DFT results

| Crystal | Symmetry | Case | Functional | Result |
|---|---|---|---|---|
| Sc3GeS2 | Immm | - | DFT (r2SCAN) | formation energy -1.8 eV per atom |
| Co$_2$Rh | I4/mmm, no. 139 | (110)-oriented surface | DFT (r2SCAN) | work function 4.9 eV |
| NaIr$_2$ZnGe$_2$ | P4/nmm, no. 129 | - | r²SCAN+rVV10 | volume 17 Å³ per atom |
| Sr$_2$ZrSnSi$_2$O$_{10}$ | P-1, no. 2 | (110)-oriented surface, against: GaN | DFT (r2SCAN) | semilocal ionisation energy 6.82 eV; semilocal electron affinity 2.11 eV |
| ZnSiS3 | P-1 | - | hybrid DFT (HSE06) | formation energy -0.8 eV per atom |
| Ag3Al5S9 | P1 | - | r²SCAN+rVV10 | formation energy -0.9 eV per atom |
| Zr$_6$CuAu$_2$ | P-62m, no. 189 | (21-31)-oriented surface | DFT (r2SCAN) | surface energy 1.7 J/m² |
| MgGe2Te3 | P-3m1 | - | r²SCAN+rVV10 | volume 26 Å³ per atom |
| KAlTiGeO$_6$ | C2, no. 5 | - | DFT (r2SCAN) | formation energy -2.6 eV per atom |
| MgGaAlO$_4$ | Imma, no. 74 | (110)-oriented surface, against: water | band alignment in G0W0 (on r²SCAN's bands) | margin for making hydrogen at pH 7 by G0W0 2.20 eV; margin for making oxygen at pH 7 by G0W0 3.14 eV; limiting margin for splitting neutral water by G0W0 2.20 eV |
| Mn$_{13}$Si$_2$I$_{24}$ | P-3, no. 147 | - | r²SCAN+U+rVV10 | formation energy -0.6 eV per atom |
| CsK$_2$In$_2$AlSe$_6$ | C2, no. 5 | - | r²SCAN+rVV10 | energy above competing phases 24 meV/atom |